{"compound": "gaseous LuI2", "system": "name: lutetium diiodide", "method": "PBE0-D3(BJ)//ωB97X-D3(BJ)", "remark": "not checked against measurements; probably a little low, as the bonds to iodine come out too short", "E(neutral) − E(anion) with both at the neutral equilibrium geometry [eV]": 1.58, "first VDE of the corresponding monoanion [eV]": 1.81}
{"compound": "gaseous AuI2", "system": "name: gold diiodide", "method": "PBE0-D3(BJ)//ωB97X-D3(BJ)", "remark": "not checked against measurements; includes a large, rough spin-orbit shift; probably a little low, as the bonds to iodine come out too short", "E(neutral) − E(anion) with both at the neutral equilibrium geometry [eV]": 3.79, "first VDE of the corresponding monoanion [eV]": 3.91}
{"compound": "gaseous Mo(NtBu)2H", "system": "name: bis(tert-butylimido)hydridomolybdenum", "method": "r2SCAN-D4//ωB97X-D3(BJ)", "remark": "not checked against measurements; lacks the spin-orbit correction", "E(neutral) − E(anion) with both at the neutral equilibrium geometry [eV]": 0.75}
{"compound": "gaseous NiCp2", "system": "name: bis(cyclopentadienyl)nickel", "method": "r2SCAN-D4//ωB97X-D3(BJ)", "remark": "not checked against measurements", "E(neutral) − E(anion) with both at the neutral equilibrium geometry [eV]": 0.00, "adiabatic electron affinity (rearranged anion) [eV]": 0.46, "vertical electron detachment energy of the rearranged anion [eV]": 1.39}
{"compound": "gaseous BCl2I", "system": "name: dichloroiodoborane", "method": "r2SCAN-D4//ωB97X-D3(BJ)", "remark": "not checked against measurements", "E(neutral) − E(anion) with both at the neutral equilibrium geometry [eV]": 0.39, "EA_adiab [eV]": 0.98, "first VDE of the corresponding monoanion [eV]": 1.97}
{"compound": "gaseous CuCl2", "system": "name: copper dichloride", "method": "ωB97M-V//ωB97X-D3(BJ)", "remark": "not checked against measurements; the double hybrid and the other functionals disagree", "E(neutral) − E(anion) with both at the neutral equilibrium geometry [eV]": 4.14, "EA_adiab [eV]": 4.20, "first VDE of the corresponding monoanion [eV]": 4.35}
{"compound": "gaseous Rh(CO)(NO)", "system": "name: carbonyl(nitrosyl)rhodium", "method": "B2GP-PLYP-D3(BJ)//ωB97X-D3(BJ)", "remark": "not checked against measurements; spin-contaminated", "E(neutral) − E(anion) with both at the neutral equilibrium geometry [eV]": 0.19}
{"compound": "gaseous TeHI", "system": "name: hydridoiodotellurium", "method": "CCSD(T)//ωB97X-D3(BJ)", "remark": "not checked against measurements; probably a little low, as the bonds to iodine come out too short", "E(neutral) − E(anion) with both at the neutral equilibrium geometry [eV]": 0.82, "first VDE of the corresponding monoanion [eV]": 2.38}
{"compound": "gaseous Co(EtCp)", "system": "name: (ethylcyclopentadienyl)cobalt", "method": "ωB97M-V//ωB97X-D3(BJ)", "remark": "not checked against measurements", "E(neutral) − E(anion) with both at the neutral equilibrium geometry [eV]": 0.56, "EA_adiab [eV]": 0.66, "first VDE of the corresponding monoanion [eV]": 0.67}
{"compound": "gaseous Ir(C2H4)2", "system": "name: bis(ethylene)iridium", "method": "PBE0-D3(BJ)//ωB97X-D3(BJ)", "remark": "not checked against measurements; includes a large, rough spin-orbit shift", "E(neutral) − E(anion) with both at the neutral equilibrium geometry [eV]": 0.70}
{"compound": "gaseous HfI2", "system": "name: hafnium diiodide", "method": "PBE0-D3(BJ)//ωB97X-D3(BJ)", "remark": "not checked against measurements; probably a little low, as the bonds to iodine come out too short", "E(neutral) − E(anion) with both at the neutral equilibrium geometry [eV]": 1.31, "first VDE of the corresponding monoanion [eV]": 1.44}
{"compound": "gaseous CBr3I", "system": "name: tribromoiodomethane", "method": "CCSD(T)//ωB97X-D3(BJ)", "remark": "not checked against measurements", "E(neutral) − E(anion) with both at the neutral equilibrium geometry [eV]": 0.98, "EA_adiab [eV]": 1.83, "first VDE of the corresponding monoanion [eV]": 2.59}
{"compound": "gaseous WO2I2", "system": "name: diiododioxotungsten", "method": "ωB97M-V//ωB97X-D3(BJ)", "remark": "not checked against measurements; probably a little low, as the bonds to iodine come out too short", "E(neutral) − E(anion) with both at the neutral equilibrium geometry [eV]": 2.18, "first VDE of the corresponding monoanion [eV]": 3.04}
{"compound": "gaseous ZrOI", "system": "name: iodooxozirconium", "method": "CCSD(T)//ωB97X-D3(BJ)", "remark": "not checked against measurements; probably a little low, as the bonds to iodine come out too short", "E(neutral) − E(anion) with both at the neutral equilibrium geometry [eV]": 1.65, "first VDE of the corresponding monoanion [eV]": 1.76}
{"compound": "gaseous SiClI", "system": "name: chloroiodosilylene", "method": "PBE0-D3(BJ)//ωB97X-D3(BJ)", "remark": "not checked against measurements", "E(neutral) − E(anion) with both at the neutral equilibrium geometry [eV]": 1.34, "EA_adiab [eV]": 1.61, "first VDE of the corresponding monoanion [eV]": 1.76}
{"compound": "gaseous La(iPr-fmd)", "system": "name: (N,N'-diisopropylformamidinato)lanthanum", "method": "B2GP-PLYP-D3(BJ)//ωB97X-D3(BJ)", "remark": "not checked against measurements; a ground state's spin is unsure; spin-contaminated", "E(neutral) − E(anion) with both at the neutral equilibrium geometry [eV]": 0.01, "EA_adiab [eV]": 0.13}
{"compound": "gaseous Co(SiH3)", "system": "name: (silyl)cobalt", "method": "r2SCAN-D4//ωB97X-D3(BJ)", "remark": "not checked against measurements; the double hybrid and the other functionals disagree", "E(neutral) − E(anion) with both at the neutral equilibrium geometry [eV]": 0.88}
{"compound": "gaseous OsO3", "system": "name: osmium trioxide", "method": "B2GP-PLYP-D3(BJ)//ωB97X-D3(BJ)", "remark": "not checked against measurements", "E(neutral) − E(anion) with both at the neutral equilibrium geometry [eV]": 1.77, "EA_adiab [eV]": 2.19, "first VDE of the corresponding monoanion [eV]": 2.29}
{"compound": "gaseous VI2", "system": "name: vanadium diiodide", "method": "r2SCAN-D4//ωB97X-D3(BJ)", "remark": "not checked against measurements; probably a little low, as the bonds to iodine come out too short", "E(neutral) − E(anion) with both at the neutral equilibrium geometry [eV]": 1.86, "first VDE of the corresponding monoanion [eV]": 2.11}
{"compound": "gaseous Mo(CO)2(NO)", "system": "name: dicarbonyl(nitrosyl)molybdenum", "method": "ωB97M-V//ωB97X-D3(BJ)", "remark": "not checked against measurements; spin-contaminated; lacks the spin-orbit correction", "E(neutral) − E(anion) with both at the neutral equilibrium geometry [eV]": 1.26}
{"compound": "gaseous GeMeI3", "system": "name: triiodo(methyl)germane", "method": "CCSD(T)//ωB97X-D3(BJ)", "remark": "not checked against measurements; probably a little low, as the bonds to iodine come out too short", "E(neutral) − E(anion) with both at the neutral equilibrium geometry [eV]": 0.82, "first VDE of the corresponding monoanion [eV]": 2.65}
{"compound": "gaseous Al(CF3)Cl2", "system": "name: dichloro(trifluoromethyl)aluminium", "method": "ωB97M-V//ωB97X-D3(BJ)", "remark": "not checked against measurements", "E(neutral) − E(anion) with both at the neutral equilibrium geometry [eV]": 0.09, "EA_adiab [eV]": 1.52, "first VDE of the corresponding monoanion [eV]": 2.67}
{"compound": "gaseous SiOF", "system": "name: fluorooxosilicon", "method": "CCSD(T)//ωB97X-D3(BJ)", "remark": "not checked against measurements", "E(neutral) − E(anion) with both at the neutral equilibrium geometry [eV]": 2.65, "EA_adiab [eV]": 2.96, "first VDE of the corresponding monoanion [eV]": 3.28}
{"compound": "gaseous SiClBr2I", "system": "name: dibromochloroiodosilane", "method": "PBE0-D3(BJ)//ωB97X-D3(BJ)", "remark": "not checked against measurements", "E(neutral) − E(anion) with both at the neutral equilibrium geometry [eV]": 0.32, "EA_adiab [eV]": 1.48, "first VDE of the corresponding monoanion [eV]": 2.85}